r2SCAN predicts that HfSn2TiS8 (C2/m) (+2.4% biaxial strain in the (001) plane) has an energy relative to the unstrained cell of 7.913 meV/atom and a mean in-plane stress, positive in tension of 2.333 GPa. MACE-MPA-0 (machine-learned potential) gives Co₆Sn₅Al (No. 65) ((010) plane strained biaxially by +2.4%) an energy relative to the unstrained cell of 6.155 meV/atom and a mean in-plane stress, positive in tension of 2.323 GPa. EAM (force field) predicts that Ti3Al (P63/mmc) (+1.2% biaxial strain in the (10-10) plane) has an energy relative to the unstrained cell of 3.259 meV/atom and a mean in-plane stress, positive in tension of 2.475 GPa. bond-order (force field) predicts that Cd2SeTe (P3m1) (+1% biaxial strain in the (11-20) plane) has an energy relative to the unstrained cell of 1.245 meV/atom and a mean in-plane stress, positive in tension of 0.690 GPa.